DFT results

Calculations on Ti3Fe2Ru (P4/mmm, no. 123) with DFT (r2SCAN) yield a reflectivity at 450 nm of 56 %, a reflectivity at 550 nm of 57 %, a reflectivity at 633 nm of 56 % and a reflectivity at 650 nm of 55 %.
Calculations on TiPt4Zn2Ga (P4/mmm, no. 123) with DFT (r2SCAN) yield a reflectivity at 450 nm of 54 %, a reflectivity at 550 nm of 50 %, a reflectivity at 633 nm of 50 % and a reflectivity at 650 nm of 50 %.
Calculations on Ti4SnC2S (P-6m2) with DFT (r2SCAN) yield a reflectivity at 450 nm of 44 %, a reflectivity at 550 nm of 49 %, a reflectivity at 633 nm of 51 % and a reflectivity at 650 nm of 51 %.
With DFT (r2SCAN), we obtain for CuAg2Zn5 (I4/mmm) a reflectivity at 450 nm of 64 %, a reflectivity at 550 nm of 65 %, a reflectivity at 633 nm of 71 % and a reflectivity at 650 nm of 72 %.
With r2SCAN+rVV10, we obtain for SrCaIrZn (R3m, no. 160) a reflectivity at 450 nm of 54 %, a reflectivity at 550 nm of 46 %, a reflectivity at 633 nm of 51 % and a reflectivity at 650 nm of 52 %.
Calculations on ordered Zr0.75Ti0.25Al2 (R3m, no. 160) with DFT (r2SCAN) yield a reflectivity at 450 nm of 54 %, a reflectivity at 550 nm of 56 %, a reflectivity at 633 nm of 57 % and a reflectivity at 650 nm of 58 %.
Calculations on Ba3AgGa4 (Pmmn, no. 59) with DFT (r2SCAN) yield a reflectivity at 450 nm of 49 %, a reflectivity at 550 nm of 51 %, a reflectivity at 633 nm of 52 % and a reflectivity at 650 nm of 53 %.
With DFT (r2SCAN), we obtain for NiPdGa2 (P21, no. 4) a reflectivity at 450 nm of 53 %, a reflectivity at 550 nm of 57 %, a reflectivity at 633 nm of 59 % and a reflectivity at 650 nm of 59 %.
With DFT (r2SCAN), we obtain for Au8Zn5Ga (I-4) a reflectivity at 450 nm of 81 %, a reflectivity at 550 nm of 84 %, a reflectivity at 633 nm of 87 % and a reflectivity at 650 nm of 87 %.
With DFT (r2SCAN), we obtain for NiIn6 (P4/mmm, no. 123) a reflectivity at 450 nm of 79 %, a reflectivity at 550 nm of 78 %, a reflectivity at 633 nm of 78 % and a reflectivity at 650 nm of 78 %.
Calculations on BiNiTe (Pmn21) with DFT (r2SCAN) yield a reflectivity at 450 nm of 57 %, a reflectivity at 550 nm of 59 %, a reflectivity at 633 nm of 57 % and a reflectivity at 650 nm of 57 %.
With DFT (r2SCAN), we obtain for YRhInGa4 (P4/mmm, no. 123) a reflectivity at 450 nm of 49 %, a reflectivity at 550 nm of 58 %, a reflectivity at 633 nm of 56 % and a reflectivity at 650 nm of 55 %.
With DFT (r2SCAN), we obtain for La2CdSi2 (P4/mbm, no. 127) a reflectivity at 450 nm of 48 %, a reflectivity at 550 nm of 54 %, a reflectivity at 633 nm of 51 % and a reflectivity at 650 nm of 51 %.
Calculations on NaGaGeTe3 (Cmcm, no. 63) with r2SCAN+rVV10 yield a reflectivity at 450 nm of 43 %, a reflectivity at 550 nm of 47 %, a reflectivity at 633 nm of 43 % and a reflectivity at 650 nm of 42 %.
With DFT (r2SCAN), we obtain for Sr2ZnIn2 (Amm2) a reflectivity at 450 nm of 47 %, a reflectivity at 550 nm of 48 %, a reflectivity at 633 nm of 59 % and a reflectivity at 650 nm of 60 %.
Calculations on La3Ga2Al (P4/mmm) with DFT (r2SCAN) yield a reflectivity at 450 nm of 63 %, a reflectivity at 550 nm of 62 %, a reflectivity at 633 nm of 57 % and a reflectivity at 650 nm of 59 %.
Calculations on LaAu4GaAl8 (I4/mmm, no. 139) with DFT (r2SCAN) yield a reflectivity at 450 nm of 46 %, a reflectivity at 550 nm of 42 %, a reflectivity at 633 nm of 42 % and a reflectivity at 650 nm of 43 %.
Calculations on SrCaGa (Pnma) with DFT (r2SCAN) yield a reflectivity at 450 nm of 44 %, a reflectivity at 550 nm of 62 %, a reflectivity at 633 nm of 66 % and a reflectivity at 650 nm of 67 %.
Calculations on ZrNbAu (P4/nmm) with DFT (r2SCAN) yield a reflectivity at 450 nm of 53 %, a reflectivity at 550 nm of 52 %, a reflectivity at 633 nm of 51 % and a reflectivity at 650 nm of 52 %.
Calculations on Hf3FeRu4 (P4/mmm) with DFT (r2SCAN) yield a reflectivity at 450 nm of 50 %, a reflectivity at 550 nm of 54 %, a reflectivity at 633 nm of 55 % and a reflectivity at 650 nm of 55 %.
With DFT (r2SCAN), we obtain for Ti3GeCN (P-3m1, no. 164) a reflectivity at 450 nm of 48 %, a reflectivity at 550 nm of 52 %, a reflectivity at 633 nm of 57 % and a reflectivity at 650 nm of 58 %.
Calculations on Sr2PdAu3Zn4 (P-4m2, no. 115) with DFT (r2SCAN) yield a reflectivity at 450 nm of 65 %, a reflectivity at 550 nm of 69 %, a reflectivity at 633 nm of 71 % and a reflectivity at 650 nm of 71 %.
With DFT (r2SCAN), we obtain for YScAu4Al2 (R-3m) a reflectivity at 450 nm of 50 %, a reflectivity at 550 nm of 58 %, a reflectivity at 633 nm of 63 % and a reflectivity at 650 nm of 64 %.
Calculations on BaAu6Zn12 (R-3m, no. 166) with DFT (r2SCAN) yield a reflectivity at 450 nm of 67 %, a reflectivity at 550 nm of 68 %, a reflectivity at 633 nm of 68 % and a reflectivity at 650 nm of 68 %.